DFT-PBEsol gives ReCoSi (#189) a volume of 12.0 Å³/atom.